First-principles data

Compound, Space group, Method, Density of states within about 0.2 eV of the Fermi level [states/eV per atom], Mean Fermi velocity [10⁵ m/s]
SnCuO2, P4mm, PBE+D3, 0.419, 3.388